## Fr2NaGaClF5 (space group I4mm)
r2SCAN results
average ε_∞: 2.411
orientationally averaged refractive index in the long-wavelength limit: 1.553
birefringence Δn (n_e − n_o): -0.013